compound, symmetry, functional, Bader partial charge averaged over Rb sites [e], Bader partial charge averaged over Li sites [e], Bader partial charge averaged over Lu sites [e], Bader partial charge averaged over Sb sites [e]
Rb2LiLuSb2, Ibam, r2SCAN+rVV10, 0.73, 0.87, 1.56, -1.95